tetragonal K<sub>2</sub>ZnF<sub>4</sub> (potassium zinc fluoride) (I4/mmm, No. 139) / DFT (r2SCAN) / electronic permittivity by r2SCAN: 2.10
Chevrel-phase Mo<sub>3</sub>Te<sub>4</sub> / r2SCAN+rVV10 / density: 7.40 g/cm³ / energy above competing phases: -29 meV/atom / cohesive energy: 4.29 eV/atom / states at Fermi level: 0.37 per eV per atom
tetragonal MgTcSb (magnesium technetium antimonide) (P4/nmm, No. 129) / a learned potential, at 300 K with vibrations, on a structure that the potential relaxed and DFT didn't / volume at 300 K with vibrations by a learned potential: 20.01 Å³ per atom
monoclinic MgH<sub>3</sub>SCl<sub>3</sub> (Pm, No. 6) / DFT (r2SCAN) / volume: 16.2 Å³ per atom
monoclinic KCu<sub>3</sub>S<sub>2</sub> (potassium copper sulfide) (C2/m, No. 12) / DFT (r2SCAN) / density: 4.58 g/cm³ / energy above competing phases: 23 meV/atom / cohesive energy: 3.65 eV/atom [expt.: density = 4.46 g/cm³ (CsAg3S2 type, X-ray density, X-ray diffraction)]
orthorhombic Ga<sub>12</sub>P<sub>10</sub>Se<sub>2</sub>S (Imm2, No. 44) / DFT (r2SCAN) / net moment: 0.00 μB per atom
cubic Th<sub>2</sub>CdTe (thorium cadmium telluride) (Fm-3m, No. 225), wavelength: 633, thickness: 10 / DFT-PBEsol / least plasma energy over polarisations: 4.18 eV / reflectance at 633 nm: 73 % / plasmonic quality −ε1/ε2 at 633 nm: 0.82 / lightness L*: 86 / redness a*: 1 / yellowness b*: 11
tetragonal Sc-Co-In compound Sc<sub>2</sub>CoIn (P4/mmm, No. 123) / DFT-PBEsol (remark: the magnetic order is undecided) / largest atomic moment: 0.71 μB / magnetisation: 0.08 T / size of the spin polarisation at Fermi level: 16 % / lead of parallel spins over the best other order: 4 meV per magnetic atom
trigonal Na<sub>3</sub>LiPd<sub>2</sub>H<sub>9</sub> (sodium lithium palladium hydride) (P-3m1, No. 164) / DFT (r2SCAN) / volume: 9.4 Å³ per atom
PdZrCl6 (C2/m) / HSE06+D3 / calculated least direct gap: 3.10 eV / density: 3.35 g/cm³ / energy above competing phases: 49 meV/atom
orthorhombic Cu<sub>3</sub>TaTe<sub>2</sub>S<sub>2</sub> (Cmm2, No. 35) / the Wannier-Mott model (on r2SCAN's masses and permittivity) / radius of the exciton by the Wannier-Mott model: 7.3 Å / binding energy of the exciton by the Wannier-Mott model: 0.137 eV
tetragonal Ti<sub>2</sub>RhB<sub>2</sub> (titanium rhodium boride) (P4/mbm, No. 127) / DFT (r2SCAN) / density: 6.65 g/cm³ / energy above competing phases: 54 meV/atom / cohesive energy: 6.38 eV/atom / states at Fermi level: 0.48 per eV per atom
orthorhombic Ag<sub>2</sub>BeSiO<sub>4</sub> (C222, No. 21) / DFT (r2SCAN) / energy of formation: -1.86 eV per atom
monoclinic Hg<sub>2</sub>ZnF<sub>4</sub> (mercury zinc fluoride) (C2/c, No. 15) / r2SCAN+rVV10 / net moment: 0.00 μB per atom
tetragonal LaBe<sub>2</sub>N<sub>2</sub> (lanthanum beryllium nitride) (I4<sub>1</sub>/amd, No. 141) / DFT (r2SCAN) / volume: 13.2 Å³ per atom
trigonal YBe<sub>2</sub>Si<sub>2</sub> (yttrium beryllium silicide) (P-3m1, No. 164) / DFT (r2SCAN) / energy of formation: -0.20 eV per atom
rhombohedral KNa(OCN)<sub>2</sub> (R3m, No. 160) / DFT (r2SCAN) / energy of formation: -1.04 eV per atom
AuTe2Br (Cmcm, orthorhombic) / r2SCAN+rVV10 / energy of formation: -0.23 eV per atom
hexagonal Y-Ga-Al compound YGaAl (P-6m2, No. 187) / DFT-PBEsol / resistivity at 300 K: 25.8 μΩ cm
TaMoS4 (P3m1) / DFT (r2SCAN) / least plasma energy over polarisations: 0.34 eV / share of sunlight that a flat surface absorbs: 62 % / plasmonic quality −ε1/ε2 at 633 nm: 0.00 / reflectance at 633 nm: 29 % / transmittance of daylight through a film 10 nm thick: 50 %
orthorhombic Ba-Cd compound BaCd<sub>2</sub> (Imma, No. 74) / r2SCAN+rVV10 / share of sunlight that a flat surface absorbs: 38 % / plasmonic quality −ε1/ε2 at 800 nm: 0.25
monoclinic K<sub>2</sub>In<sub>2</sub>Al<sub>3</sub>F<sub>13</sub> (potassium indium aluminum fluoride) (C2/m, No. 12) / hybrid DFT (HSE06) / calculated least direct gap: 3.37 eV
BaZnAsH (P4/nmm) / DFT (r2SCAN) / net moment: 0.00 μB per atom
orthorhombic BiPtS (bismuth platinum sulfide) (Imma, No. 74) / DFT (r2SCAN) / width of the hyperbolic range of photon energy: 0.00 eV / chroma C*: 3 / lightness L*: 76 / redness a*: 3 / yellowness b*: 1 / least plasma energy over polarisations: 4.99 eV